Simulation summary

| crystal | space group | case | expt. | method | remark | result |
|---|---|---|---|---|---|---|
| NiAs-type titanium(II) selenide | - | substitutional Ni impurity at the Ti site (Ni_Ti), on 1 of 18 sublattice sites | - | r²SCAN-L | - | density of states within about 0.4 eV of the Fermi level 0.796 states/eV per atom |
| Ti2PtCuAl2 | P-6m2 | (11-20) surface, 8.7 Å film | - | MS-B86bl | - | density of states within about 0.2 eV of the Fermi level 0.940 states/eV per atom |
| monoclinic InVO4 | C2/m | - | - | mBEEF | doubtful: it includes the strain energy of another functional's geometry | energy of formation -2.25 eV/atom |
| Cu1 Hf6 Zn5 | C2/m, No. 12 | substitutional Au impurity at the Zn site (Au_Zn) (site 1 of 3), on 1 of 10 sublattice sites | - | PBEsol | - | substitution energy -0.39 eV |
| Pb2 Pt1 | I4/mcm, No. 140 | (1 0 0) slab, 7.0 Å thick film | - | AM05 | - | work function 3.34 eV |
| delafossite CuGaO2 | R-3m | - | - | PBEsol | - | median energy of the optical transitions 5.116 eV |
| Mn2As | F-43m | (110) surface, 3.9 Å film | - | HISS | - | net moment 2.92 μB/atom |
| In1 Mn3 Ti5 | Imm2, No. 44 | - | - | PBEsol | - | mean distance from Mn to its 12 nearest neighbours 2.721 Å |
| PbFe2P4O14 | P-1 | - | - | mBEEF | not the ground state | largest spin moment on one atom 4.236 μB |
| zinc-blende cadmium(II) sulfide | F-43m, No. 216 | substitutional I impurity at the S site (I_S), 12.5% I doping | undoped CdS (zincblende, F-43m): band gap 2.53 eV (300 K, direct) | HLE16 | - | calculated widest gap near the Fermi level 2.163 eV; calculated gap between filled and empty levels 0.000 eV |
| Cr3 V3 W2 | R-3m, No. 166 | - | - | r2SCAN | doubtful | energy of mixing from V3W5 and V3Cr5 in the Im-3m structure 48.33 meV/atom |
| U3O8 | P-62m | - | - | PBEsol | - | lattice constant a 6.760 Å; lattice constant c 4.125 Å |
| Ba2 Fe3 O8 Y1 | P4/mmm, No. 123 | substitutional F impurity at the O site (F_O) (site 3 of 3), 12.5% F doping | - | AM05+U | not the ground state | density of states within about 0.4 eV of the Fermi level 0.217 states/eV per atom; spin polarisation near the Fermi level -92.10 %; net spin moment of the cell 13.97 μB; largest spin moment on one atom 4.269 μB |
| Au1 In1 Sc1 | P-6m2, No. 187 | (11-20) slab, 7.0 Å thick film | - | PBEsol | - | density of states within about 0.2 eV of the Fermi level 0.842 states/eV per atom |
| Cu5 Pd7 | - | (100) slab, ~7 Å thick ({10-10} of the parent hexagonal lattice), outermost Cu replaced by Ni | - | HSE06 | - | net moment 0.17 μB/atom |
| CsInF3 | R-3 | - | - | r2SCAN | doubtful | mean electron mass 0.70 m_e |